Computed values

RPBE on PBEsol geometries predicts that the Pt vacancy at the 1/2⟨110⟩ 60° dislocation in Pt (space group Fm-3m) (1/2⟨110⟩(111) slip system, dislocation line along ⟨110⟩, one defect every 8.3 Å along the dislocation) (remark: the same calculation in r2SCAN missed its lab check in other metals) has a binding energy to the dislocation (positive = attractive) of 0.08 eV. HSE06 hybrid DFT gives Mo_Ga in ZB GaAs (ground-state configuration in each charge state) (remark: the spin is unsure) an ε(+1/0) − E_VBM at ΔV/V = -1.5% (hydrostatic) of 0.789 eV, an ε(+1/0) − E_VBM at ΔV/V = +1.5% (hydrostatic) of 0.818 eV, an ε(+1/0) − E_VBM at -2% (001) biaxial strain, lowest-energy orientation of 0.673 eV, an ε(+1/0) − E_VBM at +2% (001) biaxial strain, lowest-energy orientation of 0.670 eV, an ε(+1/0) − E_VBM for the lowest-energy orientation under [110] uniaxial stress at -1% strain of 0.733 eV and an ε(+1/0) − E_VBM for the lowest-energy orientation under [110] uniaxial stress at +1% strain of 0.772 eV. ωB97M-V/SMD//B3LYP-D4 gives the breaking of the Ge-O bond in a cluster model of GeO2, Ge(OH)3-OGe(OH)3, on reaction with F⁻ in the aqueous phase (explicit solvation by 4 further H2O, 1 mol dm⁻³ etchant, associative mechanism as an alternative to the lowest route found) (remark: this method missed its lab check) a ΔG‡ at 25 °C (maximum rise in G from the reactants or any prior minimum) of 65.5 kJ/mol. DD-PBE0 on HSE06 geometries gives F on O's site next to Zr on Al's site in α-Al2O3 (space group R-3c) (charge +1, spin 1/2, about C1 symmetry, nucleus: Al with 6 O at 1.83 to 1.98 Å, 3.56 Å from the atom with the most spin) (remark: the isotropic part lacks core polarization) an isotropic component of the aluminum-27 hyperfine interaction of 11.4 MHz and a ²⁷Al dipolar hyperfine coupling b (A_∥ = a_iso + 2b) of 0.90 MHz.